Crystal, Space group, System, Method, Calculated bandgap energy [eV]
rubidium scandium titanium oxide RbScTi2O6, "I-42m, tetragonal", at 2.5 GPa, DFT (r2SCAN), 2.4